{"formula": "Ga2PtHf", "sg": "Cmcm", "xc": "MACE-MPA-0 (machine-learned potential)", "V/N [A^3/atom]": 16.8}
{"formula": "BaMg4Sn2Si", "sg": "P4/mmm", "xc": "PBEsol", "density of states N(E) averaged over approximately EF ± 0.2 eV [states/eV per atom]": 0.241, "shear modulus (VRH average) [GPa]": 30.78, "Young's modulus E in the Hill approximation [GPa]": 75.45, "stiffness matrix element C11 [GPa]": 82.29, "stiffness matrix element C12 [GPa]": 26.08, "stiffness matrix element C13 [GPa]": 27.79}
{"formula": "ordered Mg0.5Hg0.5SiP2", "sg": "I-4", "xc": "rSCAN", "remark": "doubtful: it includes the strain energy of another functional's geometry", "formation energy per atom [eV per atom]": -0.33}
{"formula": "dipotassium oxide (K2O)", "sg": "P42/mnm", "xc": "PBEsol", "formation energy per atom [eV per atom]": -1.04, "measured": "K2O (cubic, Fm-3m): formation enthalpy -363.2 kJ/mol (298.15 K)"}
{"formula": "LaFe2SbAs", "sg": "Cmcm", "xc": "rev-vdW-DF2", "density of states N(E) averaged over approximately EF ± 0.2 eV [states/eV per atom]": 0.995, "near-EF spin polarization [%]": -46.23, "highest spin magnetic moment among all atomic sites [Bohr magnetons]": 1.757}
{"formula": "SrPtNi", "sg": "Imma", "xc": "r²SCAN+rVV10", "V/N [A^3/atom]": 18.0}
{"formula": "SrYAgSe3", "sg": "Cmcm", "xc": "r2SCAN", "a-axis lattice constant [Å]": 4.182, "lattice constant b [Å]": 13.82, "c-axis length [Å]": 10.71, "volumetric mass density [g/cc]": 5.596, "mean nearest-neighbor separation [Å]": 2.743}
{"formula": "InAgAuCa", "sg": "F-43m", "xc": "HSE06", "density of states N(E) averaged over approximately EF ± 0.2 eV [states/eV per atom]": 0.341, "⟨vF⟩ [10⁵ m/s]": 10.58, "shear modulus (VRH average) [GPa]": 18.35, "Young's modulus E in the Hill approximation [GPa]": 50.02, "stiffness matrix element C11 [GPa]": 77.50, "stiffness matrix element C12 [GPa]": 52.46}
{"formula": "LiAg9", "sg": "P4/mmm", "case": "on the lattice of Ag9Cu", "xc": "HSE06", "remark": "doubtful", "density of states N(E) averaged over approximately EF ± 0.2 eV [states/eV per atom]": 0.247}
{"formula": "ScK2BO4", "sg": "I-4", "xc": "r2SCAN", "V/N [A^3/atom]": 14.0}
{"formula": "CdB2O4", "sg": "Cccm", "xc": "HSE06", "computed lowest direct band-gap energy E_dir [eV]": 4.922}
{"formula": "lithium monoboride (LiB)", "sg": "P63/mmc", "case": "on the lattice of IrB", "xc": "SOGGA", "lowest zone-centre optic mode frequency (negative when imaginary) [cm⁻¹]": -360.0}
{"formula": "ordered In0.75Ga0.25Sb0.5As1.5", "sg": "P3m1", "xc": "PBEsol", "V/N [A^3/atom]": 28.1}
{"formula": "ZnCu3Sc2", "sg": "P-3m1", "xc": "r²SCAN+SOC", "formation energy per atom [eV per atom]": -0.25}
{"formula": "NiCo3Cr", "sg": "Cm", "xc": "MEAM (force field)", "polycrystalline shear wave velocity [km/s]": 2.777, "Debye temperature derived from elastic moduli [K]": 416.3}
{"formula": "copper(I) oxide (Cu2O)", "sg": "Pn-3m", "xc": "r²SCAN+D3(BJ)-ATM", "computed E_gap [eV]": 0.82, "measured": "band gap 2.0 eV (bulk)"}